Simulation summary

bond cleavage in SiCl3N(CH3)2* to yield N(CH3)2* and SiCl3* on the Si-terminated HfSi(210) slab (bulk cell with b < c < a); optB88-vdW//rev-vdW-DF2 (remark: the same calculation in rev-vdW-DF2 missed its lab check; only an estimate, as no saddle converged; further bonds break past the saddle); activation barrier from the adsorbed reactant: 0.03 eV; energy of the transition state relative to the gas-phase reactant: -1.00 eV